ordered AlP0.25As0.75 [Amm2] by DFT (PBE) → energy relative to the Cm order with 42% unlike pairs 1.623 meV/atom
Zn3BeTe4 [Cc] by DFT-LDA (remark: doubtful: it includes the strain energy of another functional's geometry) → energy relative to the Cm order with 42% unlike pairs 0.088 meV/atom